Calculated properties

| compound | space group | system | method | remark | result |
|---|---|---|---|---|---|
| Y<sub>2</sub>Tc<sub>3</sub>Ir(0001) surface | No. 194 | - | RPBE | - | DFT-RPBE adsorption energy E<sub>ads</sub> of N -1.09 eV; DFT-RPBE adsorption energy E<sub>ads</sub> of O -1.07 eV; DFT-RPBE ΔΔE_ads(N − O) -0.02 eV |
| CaGdTl<sub>2</sub>(100) surface | No. 123 | - | RPBE | relaxed again to a volume 8% larger than its try's | DFT-RPBE adsorption energy E<sub>ads</sub> of N -1.00 eV |
| Sr<sub>3</sub>Zn<sub>2</sub>Sn<sub>2</sub>(001) surface | No. 71 | - | RPBE | - | DFT-RPBE adsorption energy E<sub>ads</sub> of N 0.87 eV |
| Ca<sub>2</sub>Th<sub>2</sub>C<sub>5</sub>(110) surface | No. 55 | - | RPBE | - | DFT-RPBE adsorption energy E<sub>ads</sub> of N -1.44 eV |
| Nd<sub>7</sub>Ni<sub>6</sub>In<sub>2</sub>Sn(001) surface | No. 38 | - | RPBE | - | DFT-RPBE adsorption energy E<sub>ads</sub> of N -0.98 eV |
| Y<sub>5</sub>GaS<sub>4</sub> | No. 87 | - | RPBE | - | DFT-RPBE adsorption energy E<sub>ads</sub> of N -0.25 eV |
| FeNb2O3 | P4/mmm | (001) surface | RPBE | - | DFT-RPBE adsorption energy E<sub>ads</sub> of N -0.82 eV |
| Al<sub>12</sub>Si(310) surface | No. 204 | - | RPBE | - | DFT-RPBE adsorption energy E<sub>ads</sub> of N -1.18 eV |
| Th2Co2In | Immm | (001) surface | RPBE | - | DFT-RPBE adsorption energy E<sub>ads</sub> of N -1.95 eV |
| Sc<sub>2</sub>CO(100) surface | No. 227 | - | RPBE | - | DFT-RPBE adsorption energy E<sub>ads</sub> of N -0.18 eV |
| TiTa<sub>6</sub>WP<sub>8</sub>(001) surface | No. 35 | - | RPBE | - | DFT-RPBE adsorption energy E<sub>ads</sub> of N -1.12 eV |
| Al<sub>2</sub>BiSb(010) surface | No. 26 | - | RPBE | - | DFT-RPBE adsorption energy E<sub>ads</sub> of N 0.96 eV |
| Pa<sub>2</sub>ZrN<sub>3</sub>(10-12) surface | No. 164 | - | RPBE | - | DFT-RPBE adsorption energy E<sub>ads</sub> of N -1.00 eV |
| SrCo<sub>2</sub>Ga<sub>5</sub> | No. 71 | - | RPBE | - | DFT-RPBE adsorption energy E<sub>ads</sub> of N 0.17 eV |
| Mn<sub>3</sub>Fe<sub>8</sub>Si<sub>5</sub>(110) surface | No. 221 | - | RPBE | - | DFT-RPBE adsorption energy E<sub>ads</sub> of N -1.03 eV |
| B2 YRh | Pm-3m | (110) surface | RPBE | - | DFT-RPBE adsorption energy E<sub>ads</sub> of N -0.45 eV |